With r²SCAN+rVV10, we obtain for the band of the Si-O stretch of OH bonded to Si (mixed with the motion of the slab's own bonds; one mode per cell) at the reacting site before the step O-H* + O-Hf(OMe)3* → (O)2Hf(OMe)2* + MeOH (earlier: Hf(OMe)4 monomer binds at O-H and loses OMe as MeOH) on amorphous SiO2 surface with 4.1 OH groups per nm² (cell area 1.5 nm²) (remark: one small patch, and a learned potential made the glass) an average interatomic distance in the bonds that stretch of 1.613 Å, a bond-parallel Cartesian force constant k_∥ between the two bonded atoms of 28.3 eV/Å² and a proportion of the band due to the named motion of 55 %.